Computed values

| Compound | Space group | Case | Theory | Remark | Result |
|---|---|---|---|---|---|
| MgZnO2 | Pmn21 | under biaxial strain of +0.8% in the (001) plane | PBE | - | strain energy 0.959 meV/atom; average in-plane stress (tensile positive) 1.574 GPa |
| GeSi2 | C2/m | ε_biax = +3% in the (001) plane, all other strains zero | GFN1-xTB (tight binding) | - | strain energy 21.11 meV/atom; average in-plane stress (tensile positive) 4.480 GPa |
| Hf3Nb5C2N6 | Amm2 | under biaxial strain of +2% in the (001) plane | PBE | doubtful | strain energy 14.23 meV/atom |
| MnFePtNi5 | P4/mmm | -0.5% biaxial strain in the (100) plane | MACE-MPA-0 (machine-learned potential) | - | strain energy 0.519 meV/atom; average in-plane stress (tensile positive) -1.399 GPa |
| CdHgSe2 | P3m1 | under uniaxial strain of -1.2% in the [1-100] direction | Stillinger-Weber (force field) | - | strain energy 0.855 meV/atom; longitudinal stress in uniaxial tension (+) or compression (−) -0.814 GPa |
| Ru3Ir | P-3m1 | under biaxial strain of -2% in the (11-20) plane | PET-OMat-S (machine-learned potential) | - | strain energy 22.59 meV/atom; average in-plane stress (tensile positive) -13.34 GPa |
| corundum-type In2S3 | - | under biaxial strain of +2% in the (10-10) plane | rev-vdW-DF2 | - | strain energy 5.619 meV/atom; average in-plane stress (tensile positive) 1.929 GPa |
| InAlSb2 | P-4m2 | under uniaxial strain of +2.4% in the [001] direction | PBE | - | strain energy 2.773 meV/atom; longitudinal stress in uniaxial tension (+) or compression (−) 1.117 GPa |
| FeAl | Pm-3m | under biaxial strain of +2% in the (110) plane | MEAM (force field) | - | strain energy 6.485 meV/atom; average in-plane stress (tensile positive) 3.975 GPa |
| CaCu5 | P6/mmm | ε_biax = +1% in the (11-20) plane, all other strains zero | PET-OMat-S (machine-learned potential) | - | strain energy 1.993 meV/atom; average in-plane stress (tensile positive) 2.051 GPa |
| L21 Ni2MnSn | - | under biaxial strain of +0.8% in the (111) plane | MACE-MPA-0 (machine-learned potential) | - | strain energy 1.663 meV/atom; average in-plane stress (tensile positive) 2.351 GPa |
| TiWSi4 | Amm2 | under biaxial strain of +1.6% in the (001) plane | SevenNet-0 (machine-learned potential) | - | strain energy 4.016 meV/atom; average in-plane stress (tensile positive) 2.727 GPa |
| SnSiO4 | C2221 | under biaxial strain of -1% in the (001) plane | MACE-MPA-0 (machine-learned potential) | - | strain energy 0.393 meV/atom; average in-plane stress (tensile positive) -0.346 GPa |
| CuZnS2 | Pmc21 | -2.25% uniaxial deformation along [100], cell otherwise fixed | PET-OMAD-S (machine-learned potential) | - | strain energy 2.965 meV/atom; longitudinal stress in uniaxial tension (+) or compression (−) -2.326 GPa |
| BaCaTi2O6 | Fm-3m | under biaxial strain of -0.75% in the (111) plane | r2SCAN+SOC | - | strain energy 1.696 meV/atom; average in-plane stress (tensile positive) -3.007 GPa |
| Mo7CrN8 | Pmm2 | -1.2% biaxial strain in the (001) plane | MACE-MPA-0 (machine-learned potential) | - | strain energy 7.085 meV/atom; average in-plane stress (tensile positive) -9.832 GPa |
| Ga4As3Sb | R3m | under biaxial strain of -2.4% in the (0001) plane | PBEsol | - | strain energy 13.53 meV/atom; average in-plane stress (tensile positive) -3.770 GPa |
| wurtzite ZnSe | - | ε_biax = +1.5% in the (0001) plane, all other strains zero | Stillinger-Weber (force field) | - | strain energy 4.726 meV/atom; average in-plane stress (tensile positive) 2.218 GPa |
| CoZnO2 | P3m1 | under biaxial strain of -2.4% in the (0001) plane | PET-OMat-S (machine-learned potential) | - | strain energy 9.085 meV/atom; average in-plane stress (tensile positive) -4.684 GPa |
| K4ZnCSe | R3m | ε_biax = -3% in the (0001) plane, all other strains zero | PBE | - | strain energy 7.713 meV/atom; average in-plane stress (tensile positive) -1.389 GPa |
| MgLa2TiO6 | P21/c | +2.25% shear strain between [010] and [100] | PET-OMat-S (machine-learned potential) | - | strain energy 1.445 meV/atom; σ_shear 1.663 GPa |
| Li6S2HI | C2 | -3% biaxial strain in the (001) plane | PBEsol | - | strain energy 5.345 meV/atom; average in-plane stress (tensile positive) -1.506 GPa |
| Co9Cu5 | P3m1 | under biaxial strain of -2.4% in the (0001) plane | PET-OMat-S (machine-learned potential) | - | strain energy 16.48 meV/atom; average in-plane stress (tensile positive) -10.27 GPa |
| CdZn3O4 | Pm | under biaxial strain of +3% in the (001) plane | BLYP | - | strain energy 11.97 meV/atom; average in-plane stress (tensile positive) 4.596 GPa |